Formula; System; Theory; Remark; Result
nonpolar orthorhombic Pbcn polymorph of HfO2 at cation fractions of 3.12% Al and 3.12% V; zero external stress, random alloy modelled by one Hf30AlVO64 SQS; DFT-PBEsol; not checked against measurements; total energy difference with respect to the polar Pca2_1 polymorph 30.2 meV per formula unit
rutile SnO2; fluorine incorporated on the oxygen sublattice paired with indium incorporated on the tin sublattice, charge +1, spin 1/2, about Cs symmetry, nucleus: Sn with 5 O at 2.00 to 2.06 Å and 1 F at 2.17 Å, 3.91 Å from the atom with the most spin; PBEsol on HSE06 geometries; the isotropic part lacks core polarization; "¹¹⁹Sn isotropic hyperfine parameter 18.1 MHz; anisotropic ¹¹⁹Sn hyperfine coupling constant b (A∥ = a + 2b) -0.14 MHz"